Computed values

* isolated slab with 6 metal-atom layers built from bulk P21/c HfO₂ in the (001) orientation, under -3% biaxial strain, clean surfaces: r2SCAN+rVV10 (remark: not checked against measurements) effective coordination number (ECoN) of cation layer 1, counted from the surface (average of the two surfaces) 4.8, effective coordination number (ECoN) of cation layer 2, counted from the surface (average of the two surfaces) 6.2, effective coordination number (ECoN) of cation layer 3, counted from the surface (average of the two surfaces) 6.4
* t-Hf₀.₅Zr₀.₅O₂ (101) slab in vacuum (P42/nmc, 5 cation layers), indexed with a = 3.6 Å, b = 3.6 Å, c = 5.2 Å, Hf and Zr on alternating planes, each surface with 4 NH in place of O per 45 Å²: r2SCAN+rVV10 (remark: not checked against measurements; sensitive to the arrangement of H) effective coordination number in cation layer 1, counted from the surface with the higher vacuum level 6.5, effective coordination number in cation layer 2, counted from the surface with the higher vacuum level 7.1, effective coordination number in cation layer 3, counted from the surface with the higher vacuum level 6.7, effective coordination number in cation layer 4, counted from the surface with the higher vacuum level 6.3, effective coordination number in cation layer 5, counted from the surface with the higher vacuum level 5.8
* unsupported (011) nanosheet comprising 5 cationic layers of orthorhombic Pbcn-ZrO₂, indices based on a 5.0 × 5.6 × 5.2 Å unit cell, bare surfaces: r2SCAN+rVV10 (remark: not checked against measurements; the Pbcn crystal isn't quite a minimum; it may have no barrier to the lower form; only metastable) effective coordination number (ECoN) of cation layer 1, counted from the surface (average of the two surfaces) 4.3, effective coordination number (ECoN) of cation layer 2, counted from the surface (average of the two surfaces) 5.4, effective coordination number (ECoN) of cation layer 3, counted from the surface (average of the two surfaces) 5.6